Computed values

Calculations on trigonal Pb₆Se₅Te(101̄0) in P3̄m1, trigonal (11.3 Å film) with MS0 yield an ionization potential (IP) of 4.92 eV. Calculations on a 2D sheet of rhombohedral titanium diselenide in R3̄m, rhombohedral (1 layer) with HISS+SOC yield an ionization potential (IP) of 5.38 eV. With HSE06, we obtain for rhombohedral HfMgN₂(101̄0) in R3̄m, rhombohedral (5.5 Å film) an ionization potential (IP) of 4.26 eV. With r²SCAN, we obtain for a sheet of kermesite (Sb2OS2) in P-1 (2 layers) an ionization potential (IP) of 5.47 eV. With optB88-vdW, we obtain for orthorhombic ordered Ga₀.₈Al₀.₂As(100) in Imm2, orthorhombic (4.0 Å film) an ionization potential (IP) of 5.34 eV. Calculations on rhombohedral ScYCSe(112̄0) in R3m, rhombohedral (5.4 Å film) with r²SCAN yield an ionization potential (IP) of 3.64 eV. With r²SCAN, we obtain for tetragonal RaLi₂SiS₄(100) in I4̄2m, tetragonal (16.5 Å film) an ionization potential (IP) of 6.05 eV. With WC, we obtain for a 2D sheet of titanium trisulfide an ionization potential (IP) of 5.31 eV. With r²SCAN, we obtain for tetragonal BiYSe(100) in P4/nmm, tetragonal (8.4 Å film) an ionization potential (IP) of 4.71 eV. Calculations on a sheet of GeAs2Te4 in R-3m (2 layers) with LDA yield an ionization potential (IP) of 4.80 eV. Calculations on tetragonal Lu₂Ba₃O₆(101) in I4/mmm, tetragonal (8.4 Å film) with EV93 yield an ionization potential (IP) of 3.68 eV. Calculations on a (001) slab of GaNiO₃ (about 9 Å thick ({0001} on the underlying hexagonal axes)) with PBEsol yield an ionization potential (IP) of 5.30 eV. With r²SCAN, we obtain for orthorhombic strontium molybdate(100) in Cmcm, orthorhombic (11.4 Å film) an ionization potential (IP) of 7.71 eV. Calculations on orthorhombic ordered Rb₀.₅K₀.₅Au(110) in Amm2, orthorhombic (10.0 Å film) with LDA yield an ionization potential (IP) of 3.47 eV. Calculations on a sheet of TiSn4S5Se5 with r²SCAN (remark: doubtful) yield an ionization potential (IP) of 6.25 eV. Calculations on famatinite-type In₀.₂₅Ga₀.₇₅N(100) (9.3 Å film) with r²SCAN yield an ionization potential (IP) of 4.54 eV. Calculations on a neutral Pt vacancy in a sheet of Ge₂PtS₂Te₂ (35-atom cell) with r²SCAN yield an ionization potential (IP) of 5.96 eV. With N12, we obtain for the (11-20) surface of SmCuO2 in R-3m (3.6 Å film) an ionization potential (IP) of 3.92 eV. Calculations on a 2D sheet of monoclinic Sn₃TiS₈ in P2/m, monoclinic (1 layer) with LDA yield an ionization potential (IP) of 6.54 eV. Calculations on tetragonal ordered ZnSn₀.₅Si₀.₅As₂(100) in I4̄2m, tetragonal (8.5 Å film) with HSE06 yield an ionization potential (IP) of 5.32 eV. With HSE06, we obtain for the (11-20) surface of YAgSe2 in P-3m1 (12.1 Å film) an ionization potential (IP) of 5.87 eV. With HSE06, we obtain for the (100) surface of NaCd2InS4 in I-42m (15.1 Å film) an ionization potential (IP) of 6.50 eV. Calculations on orthorhombic CaCs₂ClI₃(010) in Immm, orthorhombic (9.1 Å film) with r²SCAN+D3(BJ) yield an ionization potential (IP) of 5.57 eV. With PBEsol, we obtain for a (110) film of SrCaMgP2 (about 8 Å thick (on the ordered crystal's own axes), with Hg for the outermost Ca) an ionization potential (IP) of 3.87 eV.